Ge at the Σ3 symmetric tilt boundary with (112) boundary plane and [1-10] tilt axis in fcc Rh, solute on the Rh site 1.4 Å away from the interface plane, boundary area of 0.71 nm² per solute atom; r²SCAN (remark: this method missed its lab check); solute segregation energy, referenced to a substitutional site in bulk Rh (negative values favour segregation) -0.34 eV